DFT results

* CrPAs (C2/m), (100) surface, 7.3 Å film: r2SCAN meta-GGA (remark: doubtful: it includes the strain energy of another functional's geometry) specific surface energy 1.32 J/m2
* monoclinic ZrO2 (P21/c), (010) surface, 7.8 Å film: rigid-ion Morse (force field) specific surface energy 3.83 J/m2 [measured: ZrO2 (monoclinic, P21/c): mean surface energy 2.9 J/m² (surface enthalpy, hydrated surface, averaged over facets, calorimetry on nanoparticles)]
* hafnium titanium carbide (HfTiC<sub>2</sub>) (P4/mmm), (110) facet, 6.7 Å film: PET-MAD-S 1.6 (machine-learned potential) specific surface energy 1.88 J/m2
* β-MoGe<sub>2</sub>(110) surface (I4/mmm), 9.4 Å film: DFT (PBEsol) (remark: doubtful: it includes the strain energy of another functional's geometry) specific surface energy 1.91 J/m2
* FeB-type TiSi(001) surface (Pnma), 5.0 Å film: DFT (PBE) specific surface energy 2.38 J/m2
* TiHfGeSi<sub>3</sub>(100) surface (C2), 8.6 Å film: r2SCAN meta-GGA specific surface energy 1.65 J/m2
* orthorhombic tridymite (SiO<sub>2</sub>) (C222<sub>1</sub>), (110) facet, 13.1 Å film: SevenNet-0 (machine-learned potential) specific surface energy 1.69 J/m2 [measured: SiO2 (phase not stated): mean surface energy 0.287 J/m²]
* C14 Cr<sub>2</sub>Ta(10-10) surface, 4.2 Å film: r2SCAN meta-GGA (remark: doubtful: it includes the strain energy of another functional's geometry) specific surface energy 3.50 J/m2